Hf$_{4}$Ru$_{5}$In (P4/mmm) / r²SCAN / electronic density of states N(E$_{F}$) with SO coupling 0.21 per eV per atom
ScPt$_{3}$Zn$_{2}$ (P4/mmm) / r²SCAN / electronic density of states N(E$_{F}$) with SO coupling 0.27 per eV per atom / cohesive energy with SOC 4.55 eV per atom
Y$_{6}$Ag$_{5}$Au (Cmmm) / r²SCAN / electronic density of states N(E$_{F}$) with SO coupling 0.60 per eV per atom
La3Y2NpN6 (C2/m) / r²SCAN / electronic density of states N(E$_{F}$) with SO coupling 0.19 per eV per atom
Sr$_{2}$ScAg$_{3}$Sn$_{4}$ (P-4m2) / r²SCAN / electronic density of states N(E$_{F}$) with SO coupling 0.34 per eV per atom
Hf$_{2}$Ta$_{2}$AlC$_{3}$ (P6$_{3}$/mmc) / r²SCAN / electronic density of states N(E$_{F}$) with SO coupling 0.31 per eV per atom / cohesive energy with SOC 7.53 eV per atom
Sc$_{2}$CoIr$_{3}$Si$_{4}$ (P-4m2) / r²SCAN / electronic density of states N(E$_{F}$) with SO coupling 0.58 per eV per atom / cohesive energy with SOC 5.96 eV per atom
BaBi$_{3}$ (C2/m) / r2SCAN+rVV10 / electronic density of states N(E$_{F}$) with SO coupling 0.22 per eV per atom